At the WC level, D019 SnV3 shows a density of states within about 0.2 eV of the Fermi energy of 1.371 states/eV per atom.